Calculated properties

G0W0+BSE run on Zn2AlGa3O8 in R-3m finished: n(589 nm) with excitonic effects = 1.900
HSE06+BSE run on ZnMg₂O₃ in Cmcm finished: n(589 nm) with excitonic effects = 1.881
HSE06+BSE run on AuMgCsSe₂ in Cmme finished: n(589 nm) with excitonic effects = 2.489
HSE06+BSE run on cubic GaN finished: n(589 nm) with excitonic effects = 2.554 [lab value: refractive index = 2.5 (zincblende, at 413 nm)]
HSE06+BSE run on ordered BaGe₀.₅Si₀.₅N₂ in I4̄ finished: n(589 nm) with excitonic effects = 2.507
G0W0+BSE run on WCd₂MgN₄ in I4̄2m finished: n(589 nm) with excitonic effects = 2.779
HSE06+BSE run on zinc-blende AlN, at 6 GPa finished: n(589 nm) with excitonic effects = 2.250 [lab value: AlN (P63mc) at ambient pressure: refractive index = 2.15 (at 413.3 nm)]
HSE06+BSE run on InPO₄ in I4₁/amd finished: n(589 nm) with excitonic effects = 1.873 [lab value: InPO4 (orthorhombic, Cmcm): refractive index = 1.608 (least principal value)]